Calculated properties

formula & symmetry & theory & remark & ΔE_mix vs. Pm3̄m VRu and Pm3̄m CrRu [meV/atom] \\
\hline
VCrRu2 & P4/mmm & BEEF-vdW & doubtful: the cell and its end members may not have kept one structure & -36.81 \\